Computed values

r²SCAN predicts that the fcc Al(111) / L12 Al3Sc(111) junction (listed bottom to top, 4:1 surface-cell match, strain ≤ 1.2%, close-packed rows parallel) (remark: an idealized interface) has a σ_Bader(Al, bottom) of -1.0 e/nm² and a net Bader charge per unit area on the top Al3Sc of 1.0 e/nm².